DFT results

Mo$_4$S$_3$Se$_4$Te (Pm), -1% [010] uniaxial strain by PBE+D3(BJ) → E$_{strain}$ 1.221 meV/atom, σ$_{uniaxial}$ (tensile > 0) -1.913 GPa
Mg$_3$Pd$_3$As$_4$ (P-43m) by PBE (remark: doubtful) → DOS near E$_F$ (about ±0.2 eV) 0.536 states/eV per atom